First-principles data

r2SCAN gives a Ti_Zr center (14-fold site) in AlNZr3 [Cmcm] (1 in 18) a ΔE_sub of 0.4 eV.

BEEF-vdW gives Ni substituting for Au (site 1 of 2) in VAu3 [I4/mmm] (1 in 24) a density of states N(E) averaged over approximately E_F ± 0.4 eV of 0.922 states/eV per atom, a spin polarization P close to the Fermi level of -2.63 %, a total spin magnetic moment of the cell of 0.407 Bohr magnetons and a largest local magnetic moment (spin contribution) of 2.399 Bohr magnetons.

r2SCAN gives Sn4CdHg3S8 [P-3m1] a calculated density of 5.682 g cm⁻³, a mean nearest-neighbour distance of 2.845 Å, a unit-cell parameter a of 7.308 Å, a c of 9.134 Å, a mean separation ⟨d⟩ between mercury and its 12 closest neighbors of 3.697 Å and a mean separation ⟨d⟩ between cadmium and its 12 closest neighbors of 3.698 Å.

TPSS gives a S_Se^{0} center (site 1 of 4) in Hf2S2Se4Ti [P3m1] (36-atom cell) a theoretical energy gap between occupied and unoccupied states of 0.052 eV.

Experimentally, SnS (Pnma) has an electron affinity of 3.65 eV (single crystal, 300 K, XPS and IPES). HSE06 predicts that a 2D slab of SnS (tin monosulfide) [Cmc2_1] (5 layers) has an electron affinity of 3.3 eV.

r2SCAN predicts that Cs3PtH5 [P4/mbm] has a unit-cell parameter a of 8.145 Å and a c of 6.251 Å.

r2SCAN+D3(BJ) gives a Se_Te^{0} center (next to 1 Hf and 2 Ta) in HfSe2TaTe2 [P-1] (24-atom cell) a mean outward displacement of first-shell atoms from the defect site of -0.049 Å and a maximum atomic displacement in the host lattice of 0.054 Å.

WC predicts that Au substituting for Hg in Ag2HgSiS4 [Pmn21] (1 in 4) (remark: doubtful: it includes the strain energy of another functional's geometry) has a ΔE_sub of 1.7 eV.

HSE06 gives CaTl3(111) surface [Pm-3m] (11.0 Å film) (remark: doubtful) a density of states N(E) averaged over approximately E_F ± 0.2 eV of 0.621 states/eV per atom.

PET-OMat-S (machine-learned potential) gives the (110) surface of MoCo2Al [Fm-3m] (6.2 Å film) an E_surf of 2.0 J/m².

r2SCAN predicts that a Cu_Al^{0} center in Heusler AlCu2Hf (32-atom cell) has a mean outward displacement of first-shell atoms from the defect site of 0.000 Å and a maximum atomic displacement in the host lattice of 0.020 Å.

r2SCAN predicts that an Ag_Cd center in Cd3MgO6Zn2 [R3] (1 in 12) has a total spin magnetic moment of the cell of 1 Bohr magnetons and a largest local magnetic moment (spin contribution) of 0.305 Bohr magnetons.

HSE06 predicts that an In_Mg center in HfMgNiZn [F-43m] (1 in 8) has a density of states N(E) averaged over approximately E_F ± 0.4 eV of 0.367 states/eV per atom.

PET-MAD-S 1.6 (machine-learned potential) predicts that TaNb2Ge2 [P4/mbm] has a modulus of rigidity (Hill average) of 83.41 GPa, a VRH Young's modulus of 214.2 GPa, an elastic tensor component C11 of 278.2 GPa, an elastic tensor component C12 of 133.8 GPa, an elastic tensor component C13 of 113.8 GPa and an elastic tensor component C33 of 223.5 GPa.

HISS+SOC gives AlClHgS(11-20) surface [P3m1] (9.1 Å film) a theoretical minimum direct band gap of 2.604 eV.

PBEsol predicts that Fe4MnV5(110) surface [P4/mmm] (6.0 Å film) has a mean nearest-neighbour distance of 2.378 Å, a separation of the film's two opposite outermost atomic planes of 4.127 Å and a shortest interatomic distance d_min of 2.290 Å.